Simulation summary

Mn3Zn2Ga2 (C2/m) | HSE06 hybrid DFT (remark: doubtful: it includes the strain energy of another functional's geometry) | formation energy per atom 0.10 eV per atom
ordered Ta3.5Nb0.5N3 (C2/m) | vdW-DF-cx | DOS near E_F (about ±0.4 eV) 0.339 states/eV per atom
TaSiGe (Fmm2) | LAK | DOS near E_F (about ±0.4 eV) 0.251 states/eV per atom
ScSb5Se3Te6 (Cm) | rVV10 | calculated E_gap 0.47 eV